Calculated properties

## monoclinic KLi2Ca4Fe8As8P4 (C2/m)
r2SCAN results
maximum on-site magnetic moment: 2.69 Bohr magnetons
magnetization: 0.00 T
abs((N_↑ − N_↓)/(N_↑ + N_↓)) at E_F: 0.00 %
ferromagnetic stabilization energy relative to the lowest competing magnetic order: -272 meV per magnetic atom

## Ag23Cd15Zn6S9 (P-4m2)
r2SCAN+rVV10 results
mean atomic volume: 19.3 Å³ per atom

## monoclinic magnesium gallium nitride (Mg3GaN3) (C2/m)
HSE06 results
calculated minimum vertical gap between the valence and conduction bands: 2.72 eV

## Cs3Au3Bi2 (Cmcm)
r2SCAN results
density: 6.87 g cm⁻³
E_compound − E_competing phases: -23 meV/atom
E_coh per atom: 2.58 eV per atom

## tetragonal calcium palladium zirconium oxide (Ca2PdZrO6) (P4/mmm)
r2SCAN results
mean atomic volume: 12.0 Å³ per atom

## tetragonal intermetallic Fe4CoAl5 (P4/m)
r2SCAN results
modulus of elasticity in shear: 96 GPa
elastic modulus (E): 237 GPa

## Cd4BeO5 (P21)
r2SCAN results
density: 6.91 g cm⁻³
E_compound − E_competing phases: 128 meV/atom
E_coh per atom: 3.70 eV per atom

## orthorhombic zinc tin selenide (ZnSnSe2) (Pmn21)
r2SCAN+rVV10 results
calculated electronic band gap: 0.47 eV